Al2WO6 (P4_2/mnm, #136) was studied in r²SCAN with spin–orbit coupling, where its intrinsic thermopower at 900 K equals -190 uV/K.
zirconium diselenide (ZrSe2) (P6_3mc, #186) was studied in r²SCAN with spin–orbit coupling (remark: The undoped crystal's own electrons and holes change the coefficient by 10 μV/K or more up to 10¹⁸ per cm³ at 600 K and up to 10¹⁹ at 900 K, and the second set's often at heavier doping and lower temperature too. Those values hang on the gap, and on giving electrons and holes the same relaxation time. r2SCAN usually makes a gap too narrow. HSE06 gives these bands a gap of 0.92 eV), where its Seebeck coefficient along a at zero doping and T = 300 K equals -27 uV/K and its Seebeck tensor component Scc at room temperature without doping equals 1144 uV/K.
Ca4SbAsO (I4mm, #107) was studied in r²SCAN with spin–orbit coupling, where its Seebeck coefficient along a at zero doping and T = 600 K equals -317 uV/K and its Seebeck tensor component Scc at 600 K without doping equals -182 uV/K.
TiGeO3 (I4/m, #87) was studied in r²SCAN+U with spin–orbit coupling, where its intrinsic thermopower at 900 K equals -394 uV/K.
Within HSE06 with spin–orbit coupling, YZnSn (P6_3/mmc, #194) is found to have a Seebeck coefficient along a at zero doping and T = 300 K of -7 uV/K.
hafnium silicon telluride (HfSiTe) (P4/nmm, #129) was studied in HSE06 with spin–orbit coupling, where its Seebeck coefficient along a at zero doping and T = 300 K equals -1 uV/K and its Seebeck coefficient along a at zero doping and T = 900 K equals -2 uV/K.
Within HSE06 with spin–orbit coupling, Bi2Se2S (R-3m, #166) is found to have a Seebeck coefficient along a at zero doping and T = 900 K of -74 uV/K.
Within HSE06 with spin–orbit coupling, Ba3AlP3 (Cmce, #64) is found to have a Seebeck coefficient along a at zero doping and T = 600 K of -858 uV/K, an intrinsic b-axis thermopower at 600 K of 206 uV/K, an intrinsic b-axis thermopower at 900 K of 3 uV/K and a Seebeck tensor component Scc at 600 K without doping of -409 uV/K.
Within HSE06 with spin–orbit coupling, Bi2Ge2S5 (P-3m1, #164) is found to have an intrinsic thermopower at room temperature of 40 uV/K and an intrinsic thermopower at 900 K of 43 uV/K.
Within r²SCAN with spin–orbit coupling, Bi4SnS7 (P-3m1, #164) (remark: The undoped crystal's own electrons and holes change the coefficient by 10 μV/K or more up to 10¹⁸ per cm³ at 300 K, up to 10²⁰ at 600 K and up to 10²⁰ at 900 K, and the second set's often at heavier doping and lower temperature too. Those values, of which some even have their sign reversed, hang on the gap, and on giving electrons and holes the same relaxation time. r2SCAN usually makes a gap too narrow. HSE06 gives these bands a gap of 0.50 eV) is found to have a Seebeck tensor component Scc at room temperature without doping of 371 uV/K and a Seebeck tensor component Scc at 600 K without doping of 340 uV/K.
Within r²SCAN with spin–orbit coupling, HfGeTe (P4/nmm, #129) (remark: The undoped crystal's own electrons and holes change the coefficient by 10 μV/K or more up to 10²¹ per cm³ at 300 K, up to 10²¹ at 600 K and up to 10²¹ at 900 K, and the second set's often at heavier doping and lower temperature too. Those values, of which some even have their sign reversed, hang on the overlap, and on giving electrons and holes the same relaxation time. r2SCAN can close a real gap. HSE06 gives these bands no gap) is found to have a Seebeck coefficient along a at zero doping and T = 300 K of 1 uV/K, a Seebeck coefficient along a at zero doping and T = 600 K of 1 uV/K, a Seebeck coefficient along a at zero doping and T = 900 K of 5 uV/K, a Seebeck tensor component Scc at room temperature without doping of -9 uV/K, a Seebeck tensor component Scc at 600 K without doping of -16 uV/K and a Seebeck tensor component Scc at 900 K without doping of -19 uV/K.
PtSi3As2 (P1, #1) was studied in HSE06 with spin–orbit coupling, where its 600 K undoped thermopower along the axis of second-highest σ equals 180 uV/K and its 900 K undoped thermopower along the axis of second-highest σ equals 114 uV/K.
Ba2Ge (Pnma, #62) was studied in r²SCAN with spin–orbit coupling (remark: The undoped crystal's own electrons and holes change the coefficient by 10 μV/K or more up to 10¹⁸ per cm³ at 300 K, up to 10¹⁹ at 600 K and up to 10²⁰ at 900 K, and the second set's often at heavier doping and lower temperature too. Those values, of which some even have their sign reversed, hang on the gap, and on giving electrons and holes the same relaxation time. r2SCAN usually makes a gap too narrow. HSE06 gives these bands a gap of 0.33 eV), where its Seebeck tensor component Scc at 600 K without doping equals -60 uV/K.
Within r²SCAN with spin–orbit coupling, AsTe (P-3m1) (remark: The undoped crystal's own electrons and holes change the coefficient by 10 μV/K or more up to 10¹⁹ per cm³ at 300 K, up to 10²⁰ at 600 K and up to 10²⁰ at 900 K, and the second set's often at heavier doping and lower temperature too. Those values, of which some even have their sign reversed, hang on the overlap, and on giving electrons and holes the same relaxation time. r2SCAN can close a real gap) is found to have an intrinsic thermopower at 600 K of -24 uV/K and an intrinsic thermopower at 900 K of -39 uV/K.
orthorhombic antiperovskite Ca3GeO (Pnma, #62) was studied in r²SCAN with spin–orbit coupling (remark: The undoped crystal's own electrons and holes change the coefficient by 10 μV/K or more up to 10¹⁸ per cm³ at 600 K and up to 10¹⁹ at 900 K, and the second set's often at heavier doping and lower temperature too. Those values hang on the gap, and on giving electrons and holes the same relaxation time. r2SCAN usually makes a gap too narrow. HSE06 gives these bands a gap of 0.65 eV), where its Seebeck coefficient along a at zero doping and T = 600 K equals 8 uV/K.
Hf3Ir5B2 (P4/mbm, #127) was studied in r²SCAN with spin–orbit coupling (remark: The undoped crystal's own electrons and holes change the coefficient by 10 μV/K or more up to 10²¹ per cm³ at 300 K, up to 10²¹ at 600 K and up to 10²¹ at 900 K, and the second set's often at heavier doping and lower temperature too. Those values, of which some even have their sign reversed, hang on the overlap, and on giving electrons and holes the same relaxation time. r2SCAN can close a real gap. HSE06 gives these bands no gap), where its Seebeck tensor component Scc at room temperature without doping equals 0 uV/K and its Seebeck tensor component Scc at 600 K without doping equals -1 uV/K.
Within HSE06 with spin–orbit coupling, Ca3Te2S (P-3m1, #164) is found to have a Seebeck coefficient along a at zero doping and T = 900 K of -110 uV/K.
Ta2Co2AlSb (I-42d) was studied in HSE06 with spin–orbit coupling, where its intrinsic thermopower at 600 K equals -115 uV/K.
Within r²SCAN with spin–orbit coupling, ordered Sb2Se1.5S1.5 (P2_1/m, #11) (remark: The undoped crystal's own electrons and holes change the coefficient by 10 μV/K or more up to 10¹⁸ per cm³ at 900 K, and the second set's often at heavier doping and lower temperature too. Those values hang on the gap, and on giving electrons and holes the same relaxation time. r2SCAN usually makes a gap too narrow. HSE06 gives these bands a gap of 1.47 eV) is found to have a 600 K undoped thermopower along the axis of third-highest σ of 84 uV/K and a 900 K undoped thermopower along the axis of third-highest σ of -38 uV/K.
RbSb2Se4 (P-1) was studied in HSE06 with spin–orbit coupling, where its intrinsic thermopower at 900 K equals -111 uV/K.
Within r²SCAN with spin–orbit coupling, AgAuAl2O4 (P-6m2, #187) (remark: The undoped crystal's own electrons and holes change the coefficient by 10 μV/K or more up to 10¹⁸ per cm³ at 600 K and up to 10¹⁹ at 900 K, and the second set's often at heavier doping and lower temperature too. Those values hang on the gap, and on giving electrons and holes the same relaxation time. r2SCAN usually makes a gap too narrow. HSE06 gives these bands a gap of 1.36 eV) is found to have an intrinsic thermopower at room temperature of 57 uV/K.
Within HSE06 with spin–orbit coupling, Y2Ag2Te3Se (Cm) is found to have an intrinsic S(600 K) along the σ_max axis of -163 uV/K.
Within HSE06 with spin–orbit coupling, ScTaIr2Sb2 (Pmn21) is found to have an intrinsic thermopower at 600 K of 2 uV/K.
La3Ge3Cl2 (C2/m, #12) was studied in HSE06 with spin–orbit coupling, where its 300 K undoped thermopower along the axis of second-highest σ equals 9 uV/K, its 600 K undoped thermopower along the axis of second-highest σ equals 6 uV/K and its 900 K undoped thermopower along the axis of second-highest σ equals -7 uV/K.